Calculated properties

When the (10-11) surface of K2Hg7 in P-3m1 (ending in half a plane of K over Hg) is calculated with DFT (r2SCAN), the surface energy is 0.31 J/m2. We ran DFT (r2SCAN) on the tetragonal MoTaC(100) surface in P4/nmm, #129 (terminated by MoTaC over MoTaC) and found that its surface energy is 3.32 J/m2. When the monoclinic FeZr3(100) surface in C2/m, #12 (terminated by Zr over 2 Zr) is calculated with DFT (r2SCAN), the surface energy is 1.41 J/m2. When the (101) surface of CaNiPt in Imma (ending in half a plane of Ni over Ca) is calculated with DFT (r2SCAN), the surface energy is 1.37 J/m2. We ran DFT (r2SCAN) on the (0001) surface of In6WO12 in R-3 (ending in 3 O over 3 O and 3 In) and found that its surface energy is 0.78 J/m2. When the (10-2) surface of YScTe3 in P21/m (ending in Te over Te and Sc) is calculated with r2SCAN+rVV10, the surface energy is 0.52 J/m2. When the orthorhombic CoMnAs(001) surface in Pnma, #62 (terminated by Mn over As) is calculated with DFT (r2SCAN), the surface energy is 1.53 J/m2. When the (010) surface of Ag2SiO3 in P212121 (ending in Ag over O and AgSi) is calculated with DFT (r2SCAN), the surface energy is 0.82 J/m2. When the (110) surface of Ni2ZrSn in Fm-3m (ending in Ni2ZrSn over Ni2ZrSn) is calculated with DFT (r2SCAN), the surface energy is 1.56 J/m2. We ran DFT (r2SCAN) on the rhombohedral Al7GaO12(0001) surface in R-3, #148 (terminated by GaAl3 over 12 O) and found that its surface energy is 1.70 J/m2. We ran r2SCAN+rVV10 on the triclinic SnCsSe3(010) surface in P-1, #2 (terminated by Cs over Se) and found that its surface energy is 0.17 J/m2. We ran r2SCAN+rVV10 on the monoclinic InTe2Se(10-1) surface in P21/m, #11 (terminated by TeSe over Te) and found that its surface energy is 0.31 J/m2. When the chalcopyrite GaCuS2(102) surface in I-42d, #122 (terminated by GaCuS2 over GaCuS2) is calculated with DFT (r2SCAN), the surface energy is 0.62 J/m2. When the monoclinic Ni3Ca2Ba2C5(20-1) surface in C2/m, #12 (terminated by half a plane of NiC over Ba) is calculated with DFT (r2SCAN), the surface energy is 1.14 J/m2. When the tetragonal GaInMgTe4(110) surface in I-4, #82 (terminated by half a plane of MgGa over Te) is calculated with r2SCAN+rVV10, the surface energy is 0.67 J/m2. We ran DFT (r2SCAN) on the tetragonal MgCe(211) surface in P4/mmm, #123 (terminated by MgCe over MgCe) and found that its surface energy is 0.94 J/m2.